ωB97X-D3(BJ) predicts that gaseous Hf(CF3)(NMe2)3 (name: tris(dimethylamido)(trifluoromethyl)hafnium) has a distance from the hafnium centre to a ligand carbon atom of 2.340 Å, a distance from the hafnium centre to a ligand nitrogen atom of 2.019 Å, an angle between the Hf–C and Hf–N bonds of 106 degrees and a θ(N–Hf–N) of 113 degrees.
ωB97X-D3(BJ) predicts that the product complex of the gas-phase reaction Hf(N(CH3)2)3Cp + SiH(NH2)3 → HfH(N(CH3)2)3 + Si(NH2)3(cyclo[CHCHCHCHCH]) (singlet; second reactant: a molecular model of a hydride on nitride; surface modeled: silicon nitride) has a Hf–C distance (bond broken in the reaction) of 4.42 Å, a bond order (Mayer) of the Hf–C bond broken on going from reactants to products of 0.00, a Si–H distance (bond broken in the reaction) of 3.74 Å, a bond order (Mayer) of the Si–H bond broken on going from reactants to products of 0.00, a r_Hf–H (bond formed during the reaction) of 1.90 Å and a Mayer bond order (MBO) of the Hf–H bond created during the reaction of 1.00.
ωB97X-D3(BJ) predicts that the gas-phase reaction Hf(CH3O)(MeCp)2(CH3) + SiH3OSiOSiH3 → Hf(Si(CH3)(OSiH3)2)(CH3O)(MeCp)2 (second reactant: a molecular model of a twofold Si, which is a silylene; surface modeled: silica) has a separation in the product of the hafnium and carbon atoms whose bond was cleaved of 3.95 Å, a Mayer bond index for the cleaved Hf-C bond in the product of 0.00, a new Hf–Si bond length in the product of 2.69 Å, a Mayer bond index for the Hf-Si bond formed in the product of 0.81, a new Si–C bond length in the product of 1.88 Å and a Mayer bond index for the Si-C bond formed in the product of 1.17.
ωB97X-D3(BJ) predicts that the transition state of the gas-phase reaction Hf(CH3O)(MeCp)2(CH3) + HOSiH2OSiH2OH → Hf(OSiH2OSiH2OH)(CH3O)(MeCp)(CH3) + MeCpH (singlet path, step 1 of 2; path: direct proton transfer from the second OH; second reactant: a molecular model of a pair of neighbouring silanols; surface modeled: silica; MeCpH: 1-methylcyclopentadiene) has a Hf–C distance (bond broken in the reaction) of 3.24 Å, a bond order (Mayer) of the Hf–C bond broken on going from reactants to products of 0.29, a H-O distance (shorter bond that the reaction breaks) of 1.00 Å, a H-O Mayer bond order (shorter bond that the reaction breaks) of 0.78, a H-O distance (longer bond that the reaction breaks) of 1.18 Å and a H-O Mayer bond order (longer bond that the reaction breaks) of 0.40.